Computed values

tetragonal PtS; DFT-r2SCAN; cell length a: 3.495 Å; cell parameter along the c axis: 6.112 Å [measured: a = 3.47, c = 6.1 Å (cooperite)]
calcite-type FeBO3 (space group R-3c); BLYP; spin moment of iron: 3.72 μ_B [measured: ordered moment = 4.7 μB (for Fe, 77 K)]